Simulation summary

Task: estimate the rev-vdW-DF2 result for single Si adatom on a freestanding 1T-SnS2 monolayer (remark: depends on the cell's size; the same atoms are lower as another defect; not checked against measurements).
Answer: binding energy of the free neutral atom to the sheet (positive if bound) 3.50 eV